1. InP (F-43m) with Cd on 6.25% of the In sites (1.2×10²¹ cm⁻³), periodic array of neutral dopants, at the undoped r2SCAN+rVV10 lattice, no spin-orbit coupling: HSE06 on r2SCAN geometries (remark: not checked against measurements) band velocity relative to the undoped band's (corrected for the array's band folding, at the Fermi surface) 1, spectral weight kept by the unfolded band (at the Fermi surface) 87 %, share of the band on Cd (at the Fermi surface) 4.3 %, share of the band on the replaced atom before doping (at the Fermi surface) 1.6 %
2. SiGe (F-43m) with C on 0.926% of the Ge sites (2.2×10²⁰ cm⁻³), ordered alloy, periodic array of neutral dopants, at the undoped r2SCAN lattice, no spin-orbit coupling: TASK on r2SCAN geometries (remark: not checked against measurements) band velocity relative to the undoped band's (corrected for the array's band folding, conduction band, at the level that one electron per dopant would reach) 0.98, spectral weight kept by the unfolded band (conduction band, at the level that one electron per dopant would reach) 94 %, share of the band on C (conduction band, at the level that one electron per dopant would reach) 0.4 %, share of the band on the replaced atom before doping (conduction band, at the level that one electron per dopant would reach) 0.5 %
3. B-doped InAs (F-43m, 5.6×10²⁰ cm⁻³, 3.12% of In sites substituted), periodically arranged neutral impurities, cell dimensions from r2SCAN+rVV10 for the undoped crystal, no spin-orbit interaction: TASK on r2SCAN geometries (remark: not checked against measurements) band velocity relative to the undoped band's (corrected for the array's band folding, conduction band, at the level that one electron per dopant would reach) 0.94, spectral weight kept by the unfolded band (conduction band, at the level that one electron per dopant would reach) 80 %, share of the band on B (conduction band, at the level that one electron per dopant would reach) 2.1 %, share of the band on the replaced atom before doping (conduction band, at the level that one electron per dopant would reach) 1.8 %
4. GaN (P63mc) with S on 2.78% of the N sites (1.2×10²¹ cm⁻³), periodic array of neutral dopants, at the undoped r2SCAN lattice, no spin-orbit coupling: TASK on r2SCAN geometries (remark: not checked against measurements) band velocity relative to the undoped band's (corrected for the array's band folding, at the Fermi surface) 0.99, spectral weight kept by the unfolded band (at the Fermi surface) 95 %, share of the band on S (at the Fermi surface) 0.7 %, share of the band on the replaced atom before doping (at the Fermi surface) 1.8 %
5. cubic In$_{2}$O$_{3}$ (Ia-3) doped with 1.9×10²¹ cm⁻³ Hf (6.25% of the In sites), uncharged dopants in a regular array, each next to 6 oxygen atoms, r2SCAN lattice as before doping, point symmetry 2 at the dopant, SOC ignored: TASK on r2SCAN geometries (remark: not checked against measurements; another form is close in energy, and other methods may prefer it) band velocity relative to the undoped band's (corrected for the array's band folding, at the Fermi surface) 0.96, spectral weight kept by the unfolded band (at the Fermi surface) 95 %, share of the band on Hf (at the Fermi surface) 1.8 %, share of the band on the replaced atom before doping (at the Fermi surface) 3.3 %
6. SnO$_{2}$ (tetragonal, P42/mnm) with 6.25% Pb occupancy of the Sn site (1.7×10²¹ cm⁻³), periodic dopants in the neutral charge state, lattice vectors of the r2SCAN-relaxed undoped host, spin-orbit effects omitted: HSE06 on r2SCAN geometries (remark: not checked against measurements) band velocity relative to the undoped band's (corrected for the array's band folding, conduction band, at the level that one electron per dopant would reach) 0.95, spectral weight kept by the unfolded band (conduction band, at the level that one electron per dopant would reach) 77 %, share of the band on Pb (conduction band, at the level that one electron per dopant would reach) 20 %, share of the band on the replaced atom before doping (conduction band, at the level that one electron per dopant would reach) 3.3 %
7. SnO$_{2}$:Hf (P42/mnm, 3.12% of Sn sites, [Hf] = 8.6×10²⁰ cm⁻³), periodic dopants in the neutral charge state, lattice vectors of the r2SCAN-relaxed undoped host, spin-orbit effects omitted: HSE06 on r2SCAN geometries (remark: not checked against measurements) band velocity relative to the undoped band's (corrected for the array's band folding, conduction band, at the level that one electron per dopant would reach) 0.98, spectral weight kept by the unfolded band (conduction band, at the level that one electron per dopant would reach) 97 %, share of the band on Hf (conduction band, at the level that one electron per dopant would reach) 0.4 %, share of the band on the replaced atom before doping (conduction band, at the level that one electron per dopant would reach) 1.8 %
8. β-Ga2O3 (C2/m) with F on 5.56% of the O sites (3.2×10²¹ cm⁻³), periodic array of neutral dopants, site beside 3 Ga (1 of them tetrahedral), at the undoped r2SCAN lattice, site symmetry m, no spin-orbit coupling: LAK on r2SCAN geometries (remark: not checked against measurements; another form is close in energy, and other methods may prefer it) band velocity relative to the undoped band's (corrected for the array's band folding, at the Fermi surface) 0.99, spectral weight kept by the unfolded band (at the Fermi surface) 94 %, share of the band on F (at the Fermi surface) 3.2 %, share of the band on the replaced atom before doping (at the Fermi surface) 3.2 %
9. Cd-doped InAs (F-43m, 5.6×10²⁰ cm⁻³, 3.12% of In sites substituted), periodically arranged neutral impurities, cell dimensions from r2SCAN+rVV10 for the undoped crystal, no spin-orbit interaction: TASK on r2SCAN geometries (remark: not checked against measurements) band velocity relative to the undoped band's (corrected for the array's band folding, at the Fermi surface) 0.99, spectral weight kept by the unfolded band (at the Fermi surface) 94 %, share of the band on Cd (at the Fermi surface) 2.5 %, share of the band on the replaced atom before doping (at the Fermi surface) 0.8 %
10. 3C-SiC (F-43m) at a substitutional Al doping level of 4.5×10²⁰/cm³ (0.926% of Si sites), periodic dopants in the neutral charge state, lattice vectors of the r2SCAN-relaxed undoped host, spin-orbit effects omitted: TASK on r2SCAN geometries (remark: not checked against measurements) band velocity relative to the undoped band's (corrected for the array's band folding, at the Fermi surface) 0.94, spectral weight kept by the unfolded band (at the Fermi surface) 83 %, share of the band on Al (at the Fermi surface) 1.4 %, share of the band on the replaced atom before doping (at the Fermi surface) 0.2 %
11. InGaZnO4 (R3m) with Sn on 11.1% of the Ga sites (1.4×10²¹ cm⁻³), crystal with Ga and Zn in separate layers, periodic array of neutral dopants, at the undoped r2SCAN lattice, no spin-orbit coupling: TASK on r2SCAN geometries (remark: not checked against measurements) band velocity relative to the undoped band's (corrected for the array's band folding, at the Fermi surface) 0.98, spectral weight kept by the unfolded band (at the Fermi surface) 83 %, share of the band on Sn (at the Fermi surface) 11 %, share of the band on the replaced atom before doping (at the Fermi surface) 2.1 %
12. Ga-substituted 3C-SiC (F-43m) at a doping level of 1.8×10²¹ atoms/cm³ (3.7% of Si lattice positions), periodic dopants in the neutral charge state, lattice vectors of the r2SCAN-relaxed undoped host, spin-orbit effects omitted: r2SCAN (remark: not checked against measurements) band velocity relative to the undoped band's (corrected for the array's band folding, at the Fermi surface) 0.92, spectral weight kept by the unfolded band (at the Fermi surface) 79 %, share of the band on Ga (at the Fermi surface) 7.0 %, share of the band on the replaced atom before doping (at the Fermi surface) 1.0 %
13. 2H polytype of MoS$_{2}$ (P63/mmc) with rhenium replacing 12.5% of the molybdenum (2.3×10²¹ dopant atoms per cm³), bulk layered material, ordered neutral dopants, lattice constants fixed at pristine r2SCAN+rVV10 values, SOC neglected: HSE06 on r2SCAN+rVV10 geometries (remark: not checked against measurements) band velocity relative to the undoped band's (corrected for the array's band folding, at the Fermi surface) 1.09, spectral weight kept by the unfolded band (at the Fermi surface) 83 %, share of the band on Re (at the Fermi surface) 15 %, share of the band on the replaced atom before doping (at the Fermi surface) 8.9 %
14. heavily Se-doped GaN (P6₃mc) at a doping level of 6.1×10²⁰ cm⁻³ (1.39% of N replaced), periodic dopants in the neutral charge state, lattice vectors of the r2SCAN-relaxed undoped host, spin-orbit effects omitted: TASK on r2SCAN geometries (remark: not checked against measurements) band velocity relative to the undoped band's (corrected for the array's band folding, at the Fermi surface) 0.99, spectral weight kept by the unfolded band (at the Fermi surface) 97 %, share of the band on Se (at the Fermi surface) 0.4 %, share of the band on the replaced atom before doping (at the Fermi surface) 0.9 %
15. Ga-doped SiGe (F-43m, 2.2×10²⁰ cm⁻³, 0.926% of Ge sites substituted), neutral dopants arranged periodically in an ordered alloy, fixed undoped r2SCAN cell, without spin-orbit interaction: TASK on r2SCAN geometries (remark: not checked against measurements) band velocity relative to the undoped band's (corrected for the array's band folding, at the Fermi surface) 0.99, spectral weight kept by the unfolded band (at the Fermi surface) 95 %, share of the band on Ga (at the Fermi surface) 1.8 %, share of the band on the replaced atom before doping (at the Fermi surface) 0.6 %
16. Ti-substituted InGaZnO$_{4}$ (R3m, 11.1% of the In sublattice, 1.4×10²¹ cm⁻³), periodically doped crystal, Ga and Zn segregated by layer, neutral dopants, cell held at the pristine r2SCAN size and shape, no spin-orbit interaction: TASK on r2SCAN geometries (remark: not checked against measurements; dopant states pin the Fermi level, so the carrier count is an estimate) band velocity relative to the undoped band's (corrected for the array's band folding, conduction band, at the level that one electron per dopant would reach) 0.90, spectral weight kept by the unfolded band (conduction band, at the level that one electron per dopant would reach) 87 %, share of the band on Ti (conduction band, at the level that one electron per dopant would reach) 7.8 %, share of the band on the replaced atom before doping (conduction band, at the level that one electron per dopant would reach) 2.8 %
17. Si$_{3}$Ge (P-4m2) containing 1.5×10²¹ Sn atoms/cm³ in place of 4.17% of the Si atoms, ordered alloy, periodic array of neutral dopants, site beside 2 Si and 2 Ge, at the undoped r2SCAN lattice, site symmetry mm2, no spin-orbit coupling: LAK on r2SCAN geometries (remark: not checked against measurements; another form is close in energy, and other methods may prefer it) band velocity relative to the undoped band's (corrected for the array's band folding, conduction band, at the level that one electron per dopant would reach) 1, spectral weight kept by the unfolded band (conduction band, at the level that one electron per dopant would reach) 97 %, share of the band on Sn (conduction band, at the level that one electron per dopant would reach) 3.9 %, share of the band on the replaced atom before doping (conduction band, at the level that one electron per dopant would reach) 3.0 %
18. GaN (P63mc) with Zn on 1.39% of the Ga sites (6.1×10²⁰ cm⁻³), periodic array of neutral dopants, at the undoped r2SCAN lattice, no spin-orbit coupling: LAK on r2SCAN geometries (remark: not checked against measurements; the mass is rough, as the band is strongly mixed) band velocity relative to the undoped band's (corrected for the array's band folding, at the Fermi surface) 0.85
19. In2O3 (Ia-3) with Sn on 1.56% of the In sites (4.8×10²⁰ cm⁻³), periodic array of neutral dopants, site beside 6 O, at the undoped r2SCAN lattice, site symmetry -3, no spin-orbit coupling: r2SCAN (remark: not checked against measurements; another form is close in energy, and other methods may prefer it) band velocity relative to the undoped band's (corrected for the array's band folding, at the Fermi surface) 1, spectral weight kept by the unfolded band (at the Fermi surface) 99 %, share of the band on Sn (at the Fermi surface) 1.3 %, share of the band on the replaced atom before doping (at the Fermi surface) 0.9 %
20. B-substituted 3C-SiC (F-43m) at a doping level of 1.5×10²¹ atoms/cm³ (3.12% of Si lattice positions), periodic dopants in the neutral charge state, lattice vectors of the r2SCAN-relaxed undoped host, spin-orbit effects omitted: HSE06 on r2SCAN geometries (remark: not checked against measurements) band velocity relative to the undoped band's (corrected for the array's band folding, at the Fermi surface) 1.01, spectral weight kept by the unfolded band (at the Fermi surface) 95 %, share of the band on B (at the Fermi surface) 1.8 %, share of the band on the replaced atom before doping (at the Fermi surface) 0.9 %
21. Ge-doped InAs (F-43m, 2.8×10²⁰ cm⁻³, 1.56% of As sites substituted), periodically arranged neutral impurities, cell dimensions from r2SCAN+rVV10 for the undoped crystal, no spin-orbit interaction: LAK on r2SCAN geometries (remark: not checked against measurements) band velocity relative to the undoped band's (corrected for the array's band folding, at the Fermi surface) 0.93, spectral weight kept by the unfolded band (at the Fermi surface) 81 %, share of the band on Ge (at the Fermi surface) 7.2 %, share of the band on the replaced atom before doping (at the Fermi surface) 1.1 %
22. SiGe (F-43m) with N on 6.25% of the Si sites (1.5×10²¹ cm⁻³), ordered alloy, periodic array of neutral dopants, at the undoped r2SCAN lattice, no spin-orbit coupling: LAK on r2SCAN geometries (remark: not checked against measurements) band velocity relative to the undoped band's (corrected for the array's band folding, conduction band, at the level that one electron per dopant would reach) 0.86, spectral weight kept by the unfolded band (conduction band, at the level that one electron per dopant would reach) 66 %, share of the band on N (conduction band, at the level that one electron per dopant would reach) 9.0 %, share of the band on the replaced atom before doping (conduction band, at the level that one electron per dopant would reach) 3.0 %
23. Sn-doped SiGe (F-43m, 8.7×10²⁰ cm⁻³, 3.7% of Si sites substituted), neutral dopants arranged periodically in an ordered alloy, fixed undoped r2SCAN cell, without spin-orbit interaction: HSE06 on r2SCAN geometries (remark: not checked against measurements) band velocity relative to the undoped band's (corrected for the array's band folding, conduction band, at the level that one electron per dopant would reach) 1.01, spectral weight kept by the unfolded band (conduction band, at the level that one electron per dopant would reach) 99 %, share of the band on Sn (conduction band, at the level that one electron per dopant would reach) 1.8 %, share of the band on the replaced atom before doping (conduction band, at the level that one electron per dopant would reach) 1.7 %
24. Bi-doped SiGe (F-43m, 3.7×10²⁰ cm⁻³, 1.56% of Si sites substituted), neutral dopants arranged periodically in an ordered alloy, fixed undoped r2SCAN cell, without spin-orbit interaction: r2SCAN (remark: not checked against measurements) band velocity relative to the undoped band's (corrected for the array's band folding, at the Fermi surface) 0.95, spectral weight kept by the unfolded band (at the Fermi surface) 76 %, share of the band on Bi (at the Fermi surface) 6.5 %, share of the band on the replaced atom before doping (at the Fermi surface) 0.7 %